Computed values

formula & symmetry & system & method & remark & result \\
\hline
amorphous InGaZnO4 of low density (4.75 g/cm³) & - & Ga atom (bonded to 4 O; 3.33 Å from the defect) at an O vacancy (charge +2; the missing O was bonded to 1 In and 2 Ga; nearest metals Ga at 1.9 Å, Ga at 2.0 Å, In at 2.4 Å, Ga at 3.3 Å and Ga at 3.5 Å) & r2SCAN & such values missed their lab check; a learned potential made the glass & ⁷¹Ga C_Q 6.9 MHz; electric field gradient asymmetry parameter 0.78 \\
bare Ru(0001) & - & C atom (in C2H6N; bonded to 3 H and N; C-N 1.44 Å) of the adsorbed product of the step Ta(NMe2)5 → Ta(NMe2)4* + NMe2*, coverage 0.99 per nm² & RPBE ΔSCF on r2SCAN+rVV10 geometries & its lab check passed, but had no case like this; the product may have lower forms & E$_B$(C 1s) (E$_F$ = 0, calibrated to one experimental line) 285.45 eV \\
bare Mo(110) vs. methylated amorphous SiO$_2$ standing in for SiOCH, σ(Si-CH$_3$) = 2.8 nm⁻², σ(OH) = 1.4 nm⁻² & - & initial uptake of MoO2Cl2 after the inhibitor bis(dimethylamino)dimethylsilane (100 Pa; a full layer wherever it stays), gas-phase precursor at a pressure of 10 Pa & transition-state theory on optB88-vdW//r2SCAN+rVV10 (no better than guessing on published processes) & r2SCAN+rVV10 missed its lab check on sticking probabilities; first steps on ideal surfaces, not a film's selectivity; one patch of a glass that a learned potential made; the slab may have a lower form; this approach missed its lab check on selectivity; uptake on Mo(110) is rough & log10 of the Mo(110)/SiOCH uptake rate ratio at 250 °C 8.6; log10 of the Mo(110)/SiOCH uptake rate ratio at 400 °C 7.6; log10 of the Mo(110)/SiOCH uptake rate ratio at 550 °C 6.9 \\
transition state of the gas-phase reaction MoO2Br2 + SiF(OH)(OSiH3)2 → MoO2(OSiF(OSiH3)2)Br + HBr & - & singlet path; second reactant: a molecular model of a silanol beside a fluoride; surface modeled: silica & ωB97X-D3(BJ) & - & magnitude of ν$_{imag}$ 660 cm-1; Hirshfeld charge of the first reactant fragment 0.07 e \\
polar Pca2_1 Hf$_{0.5}$Zr$_{0.5}$O$_2$(001) slab between the (110) faces of two molybdenum electrodes shorted together & - & 8 cation layers thick, ordered alloy under -1% biaxial strain, bcc Mo strained to match the film, abrupt interfaces, single domain, polarization relative to cubic fluorite & PBEsol on r2SCAN+rVV10 geometries & the same calculation in HSE06 missed its lab check & E$_C$ − E$_F$ at the interface that the polarisation points away from 1.65 eV; electron injection barrier at the electrode to which the polarization points 1.65 eV; hole Schottky barrier height with polarization pointing away from the interface 2.40 eV; p-type Schottky barrier with polarisation pointing towards the interface 2.41 eV \\
HfO$_2$(-111) (monoclinic, fluorinated surface, 18.3 F/nm²) & - & ligand transfer F* + HCOOH → HCOO* + HF, which hands HCOO to a top Hf atom (originally bonded to 5 F and 3 O), lateral cell area of 1.31 nm² & r2SCAN+rVV10 & the saddle may be that of another motion; the starting site has a lower form; the surface is metastable, as it has a lower form & ΔE$_{ZPE}$ for the barrier measured from the adsorbed state -0.07 eV; ZPE correction to E$_{TS}$ (referenced to separated reactants) 0.00 eV \\
bulk solid phase of InF$_3$ & R-3c & etch reaction InF3(s) + HNMe2(g) → InF2(NMe2)(g) + HF(g) & ωB97M-V//r2SCAN+rVV10 & only r2SCAN+rVV10 has a lab check's verdict & ΔE$_{rxn}$ per atom removed (overall reaction) 3.88 eV \\
a-Si$_3$N$_4$ surface bearing 4.3 NH$_2$ groups and 4.3 NH groups per nm² & - & reaction N-H* + MoCl5 → N-MoCl4* + HCl at a full inhibitor layer of acetic acid (bound by AcOH + NH2* → C2H3O2* + NH3; 4.3 per nm²), less one molecule per cell,, 10 Pa gas pressure, 1.16 nm² cell & transition-state theory on optB88-vdW//r2SCAN+rVV10 & not checked against measurements; a higher saddle may lie on the way; from a constrained structure, not a true saddle; its edge-sharing tetrahedra may be unusually reactive; one patch of a glass that a learned potential made; the slab has a lower form; with estimated vibrations & Arrhenius E$_a$ of the reaction from the adsorbed state at 400 °C 0.54 eV; log10(k/s⁻¹) from the adsorbed state at 400 °C 9.2; log10 of the reaction probability at 400 °C -0.2 \\
AlH$_3$* on W(110) & - & - & RPBE//rev-vdW-DF2 & the same calculation in rev-vdW-DF2 missed its lab check on binding energies & harmonic Gibbs free energy of adsorption at 10 Pa and 200 °C -1.86 eV; harmonic Gibbs free energy of adsorption at 10 Pa and 300 °C -1.62 eV; harmonic Gibbs free energy of adsorption at 10 Pa and 400 °C -1.39 eV \\
Mo replacing Ti at the (011) twin boundary of C54-type TiSi$_2$ & - & areal solute density 3.53 atoms/nm², lattice parameters ordered a < b < c & r2SCAN & the solute's site lies off the boundary plane & shortest molybdenum-silicon distance 2.49 Å; Bader charge of the Mo solute 0.20 e; expansion normal to the boundary relative to the clean boundary -0.02 Å \\
amorphous-phase In$_2$O$_3$ & - & In atom (bonded to 6 O; 2.67 Å from the defect) at interstitial H (charge +1; as a hydroxyl; nearest metals In at 2.5 Å, In at 2.6 Å, In at 2.7 Å, In at 2.8 Å and In at 3.0 Å) & r2SCAN & such values missed their lab check, which had only other elements; a learned potential made the glass; the sign means little, as η is near 1 & ¹¹⁵In quadrupolar coupling constant C_Q -158 MHz; electric field gradient asymmetry parameter 0.90 \\
freestanding Hf$_{0.5}$Zr$_{0.5}$O$_2$ membrane with (110) faces and 6 cation layers, derived from the tetragonal P42/nmc polymorph & - & 1 NH$_3$ adsorbed on each side of the slab per 26 Å² cell, Hf and Zr on alternating planes, indexed to a 3.6 × 3.6 × 5.2 Å bulk cell & HSE06 on r2SCAN+rVV10 geometries & not checked against measurements; it may have no barrier to the lower form; sensitive to the arrangement of H; only metastable & absolute vacuum-level difference between the two surfaces 0.00 eV; ionization energy shift with respect to the bare film (referenced to the bulk band edge, average of both faces) -1.48 eV \\